First-principles data

r2SCAN on r2SCAN+rVV10 geometries gives intact adsorbed HexSH on (0001) surface of ruthenium with every fcc hollow occupied by one hydrogen atom (0.99 nm⁻² coverage) a work function after adsorption of 4.63 eV.